{"compound": "Mg1 S2 Te2 Zn3", "space_group": "Pm, monoclinic", "system": "neutral tellurium vacancy (V_Te) (next to 1 Mg and 3 Zn), 32-atom supercell", "method": "r²SCAN", "mean radial shift ⟨Δr⟩ of the defect's first neighbours (negative if inward) [Å]": -0.320, "largest host-atom relaxation distance [Å]": 0.771}
{"compound": "C6 Hf2 Nb3 Ta1", "space_group": "P-3m1, trigonal", "system": "neutral hafnium vacancy (V_Hf), 36-atom supercell", "method": "r²SCAN", "mean radial shift ⟨Δr⟩ of the defect's first neighbours (negative if inward) [Å]": 0.077, "largest host-atom relaxation distance [Å]": 0.083}
{"compound": "Al1 As1 In5 P5", "space_group": "Cm, monoclinic", "system": "neutral aluminum antisite on the indium site (Al_In) (site 5 of 5), 36-atom supercell", "method": "HSE", "mean radial shift ⟨Δr⟩ of the defect's first neighbours (negative if inward) [Å]": -0.141, "largest host-atom relaxation distance [Å]": 0.148}
{"compound": "Mg3Zn3S4Te2", "space_group": "P3m1", "system": "neutral Mg vacancy (site 3 of 3), 36-atom cell", "method": "r²SCAN", "mean radial shift ⟨Δr⟩ of the defect's first neighbours (negative if inward) [Å]": -0.243, "largest host-atom relaxation distance [Å]": 0.298}
{"compound": "Ag1 Ni2 Te3", "space_group": "P-3m1, trigonal", "system": "neutral silver antisite on the nickel site (Ag_Ni) (next to 6 Te), 36-atom supercell", "method": "r²SCAN", "mean radial shift ⟨Δr⟩ of the defect's first neighbours (negative if inward) [Å]": 0.230, "largest host-atom relaxation distance [Å]": 0.231}
{"compound": "Ba2 Ge1 O2 Te2", "space_group": "P21/m, monoclinic", "system": "neutral germanium vacancy (V_Ge), 28-atom supercell", "method": "r²SCAN", "mean radial shift ⟨Δr⟩ of the defect's first neighbours (negative if inward) [Å]": 0.302, "largest host-atom relaxation distance [Å]": 0.862}
{"compound": "As1 Ga7 P6", "space_group": "Cm, monoclinic", "system": "neutral phosphorus vacancy (V_P) (site 6 of 6), 28-atom supercell", "method": "r²SCAN", "mean radial shift ⟨Δr⟩ of the defect's first neighbours (negative if inward) [Å]": -0.182, "largest host-atom relaxation distance [Å]": 0.671}
{"compound": "Ca2 Cl1 N1", "space_group": "P63/mmc, hexagonal", "system": "neutral chlorine antisite on the nitrogen site (Cl_N), 32-atom supercell", "method": "r²SCAN", "mean radial shift ⟨Δr⟩ of the defect's first neighbours (negative if inward) [Å]": 0.214, "largest host-atom relaxation distance [Å]": 0.214}
{"compound": "MnNiSTe", "space_group": "R3m", "system": "neutral Mn-on-Te antisite, 28-atom cell", "method": "r²SCAN+rVV10", "remark": "doubtful", "mean radial shift ⟨Δr⟩ of the defect's first neighbours (negative if inward) [Å]": -0.709, "largest host-atom relaxation distance [Å]": 0.756}
{"compound": "Hf2VS3Se3", "space_group": "P1", "system": "neutral Hf vacancy (next to 3 S and 3 Se), 36-atom cell", "method": "rVV10", "mean radial shift ⟨Δr⟩ of the defect's first neighbours (negative if inward) [Å]": 0.018, "largest host-atom relaxation distance [Å]": 0.403}
{"compound": "Cl3 Mo1 S2", "space_group": "P21/c, monoclinic", "system": "neutral chlorine vacancy (V_Cl) (site 2 of 3), 24-atom supercell", "method": "r²SCAN+D3(BJ)", "mean radial shift ⟨Δr⟩ of the defect's first neighbours (negative if inward) [Å]": 0.284, "largest host-atom relaxation distance [Å]": 0.297}
{"compound": "As1 B8 N3 P4", "space_group": "Pmm2, orthorhombic", "system": "neutral boron antisite on the arsenic site (B_As), 64-atom supercell", "method": "r²SCAN", "mean radial shift ⟨Δr⟩ of the defect's first neighbours (negative if inward) [Å]": -0.217, "largest host-atom relaxation distance [Å]": 0.256}
{"compound": "As1 Fe1 Ta1", "space_group": "Pnma, orthorhombic", "system": "neutral tantalum antisite on the iron site (Ta_Fe), 24-atom supercell", "method": "r²SCAN", "mean radial shift ⟨Δr⟩ of the defect's first neighbours (negative if inward) [Å]": 0.161, "largest host-atom relaxation distance [Å]": 0.177}
{"compound": "La3Cu4P4", "space_group": "Immm", "system": "neutral Cu vacancy (4-fold site), 33-atom cell", "method": "r²SCAN", "mean radial shift ⟨Δr⟩ of the defect's first neighbours (negative if inward) [Å]": 0.044, "largest host-atom relaxation distance [Å]": 0.133}
{"compound": "Ag1 Cu1 La1 Zn3", "space_group": "P-6m2, hexagonal", "system": "neutral copper vacancy (V_Cu), 36-atom supercell", "method": "r²SCAN", "mean radial shift ⟨Δr⟩ of the defect's first neighbours (negative if inward) [Å]": 0.016, "largest host-atom relaxation distance [Å]": 0.096}
{"compound": "HfTiV8Si6", "space_group": "C2", "system": "neutral Si vacancy (10-fold site), 32-atom cell", "method": "r²SCAN", "mean radial shift ⟨Δr⟩ of the defect's first neighbours (negative if inward) [Å]": -0.060, "largest host-atom relaxation distance [Å]": 0.091}
{"compound": "Ag1 Cd1 La1 P2", "space_group": "P3m1, trigonal", "system": "neutral cadmium antisite on the phosphorus site (Cd_P) (next to 1 Ag, 3 Cd and 3 La), 30-atom supercell", "method": "r²SCAN", "mean radial shift ⟨Δr⟩ of the defect's first neighbours (negative if inward) [Å]": 0.120, "largest host-atom relaxation distance [Å]": 0.260}
{"compound": "Ir1 K1 S2", "space_group": "R-3m, rhombohedral", "system": "neutral potassium vacancy (V_K), 28-atom supercell", "method": "r²SCAN", "mean radial shift ⟨Δr⟩ of the defect's first neighbours (negative if inward) [Å]": -0.009, "largest host-atom relaxation distance [Å]": 0.120}
{"compound": "Ba1 Ga2 Pd2 Sr1", "space_group": "P-3m1, trigonal", "system": "neutral gallium vacancy (V_Ga), 24-atom supercell", "method": "r²SCAN", "mean radial shift ⟨Δr⟩ of the defect's first neighbours (negative if inward) [Å]": 0.169, "largest host-atom relaxation distance [Å]": 0.171}
{"compound": "Rb₄KI₅", "space_group": "Immm, orthorhombic", "system": "neutral antisite potassium on the rubidium sublattice (site 2 of 2), 30-atom cell", "method": "HSE", "mean radial shift ⟨Δr⟩ of the defect's first neighbours (negative if inward) [Å]": -0.072, "largest host-atom relaxation distance [Å]": 0.076}
{"compound": "Se5 Te1 Zn6", "space_group": "P31m, trigonal", "system": "neutral tellurium antisite on the selenium site (Te_Se) (site 2 of 2), 36-atom supercell", "method": "r²SCAN", "mean radial shift ⟨Δr⟩ of the defect's first neighbours (negative if inward) [Å]": 0.130, "largest host-atom relaxation distance [Å]": 0.137}
{"compound": "Al1 N8 Sc1 Y6", "space_group": "P2/m, monoclinic", "system": "neutral yttrium vacancy (V_Y) (site 3 of 4), 32-atom supercell", "method": "r²SCAN", "mean radial shift ⟨Δr⟩ of the defect's first neighbours (negative if inward) [Å]": 0.172, "largest host-atom relaxation distance [Å]": 0.505}
{"compound": "Ca1 La2 Ru1", "space_group": "C2/m, monoclinic", "system": "neutral ruthenium antisite on the lanthanum site (Ru_La) (3-fold site), 24-atom supercell", "method": "r²SCAN", "mean radial shift ⟨Δr⟩ of the defect's first neighbours (negative if inward) [Å]": 0.276, "largest host-atom relaxation distance [Å]": 0.516}
{"compound": "Rh2InP", "space_group": "Pmmn", "system": "neutral In vacancy, 32-atom cell", "method": "r²SCAN", "mean radial shift ⟨Δr⟩ of the defect's first neighbours (negative if inward) [Å]": 0.056, "largest host-atom relaxation distance [Å]": 0.078}
{"compound": "filled beta-Mn-type Mo3Ni2N", "system": "neutral nitrogen vacancy (V_N), 24-atom supercell", "method": "r²SCAN", "mean radial shift ⟨Δr⟩ of the defect's first neighbours (negative if inward) [Å]": -0.072, "largest host-atom relaxation distance [Å]": 0.087}
{"compound": "C2 Ge6 Si7 Sn1", "space_group": "Imm2, orthorhombic", "system": "neutral tin antisite on the silicon site (Sn_Si) (next to 2 C and 2 Ge), 32-atom supercell", "method": "r²SCAN", "mean radial shift ⟨Δr⟩ of the defect's first neighbours (negative if inward) [Å]": 0.236, "largest host-atom relaxation distance [Å]": 0.265}
{"compound": "C2 N3 Ta4 W1", "space_group": "P3m1, trigonal", "system": "neutral nitrogen vacancy (V_N) (site 3 of 3), 40-atom supercell", "method": "r²SCAN", "mean radial shift ⟨Δr⟩ of the defect's first neighbours (negative if inward) [Å]": 0.015, "largest host-atom relaxation distance [Å]": 0.034}
{"compound": "Ti7MoC4", "space_group": "R3m", "system": "neutral Ti vacancy (site 2 of 3), 24-atom cell", "method": "r²SCAN", "mean radial shift ⟨Δr⟩ of the defect's first neighbours (negative if inward) [Å]": 0.049, "largest host-atom relaxation distance [Å]": 0.090}
{"compound": "Ga6 In1 P7", "space_group": "R3m, rhombohedral", "system": "neutral gallium vacancy (V_Ga) (site 6 of 6), 42-atom supercell", "method": "r²SCAN", "mean radial shift ⟨Δr⟩ of the defect's first neighbours (negative if inward) [Å]": -0.069, "largest host-atom relaxation distance [Å]": 0.097}
{"compound": "YbNiC2", "space_group": "Amm2", "system": "neutral C vacancy, 32-atom cell", "method": "GGA-PBEsol", "mean radial shift ⟨Δr⟩ of the defect's first neighbours (negative if inward) [Å]": 0.082, "largest host-atom relaxation distance [Å]": 0.181}
{"compound": "SnSi3C2Ge2", "space_group": "Pm", "system": "neutral Si vacancy (site 6 of 6), 32-atom cell", "method": "r²SCAN", "mean radial shift ⟨Δr⟩ of the defect's first neighbours (negative if inward) [Å]": 0.205, "largest host-atom relaxation distance [Å]": 0.646}
{"compound": "Ta3 Ti1", "space_group": "P4/mmm, tetragonal", "system": "neutral tantalum vacancy (V_Ta) (next to 4 Ta and 4 Ti), 32-atom supercell", "method": "r²SCAN", "mean radial shift ⟨Δr⟩ of the defect's first neighbours (negative if inward) [Å]": -0.171, "largest host-atom relaxation distance [Å]": 0.259}